DFT results

glassy Sb₂₆Te₇₄ was studied in r2SCAN+rVV10 (remark: a learned potential made the glass; this method failed its lab check; its conductivities tend to be low), where its Allen-Feldman thermal conductivity at 300 K equals 0.161 W/(m K) and its thermal diffusivity at 300 K equals 0.140 mm²/s.